Simulation summary

TaCuO3 in R-3, #148
functional: MACE-MPA-0 (machine-learned potential)
remark: doubtful: the cell is unstable against strain in DFT
compression modulus: 95 GPa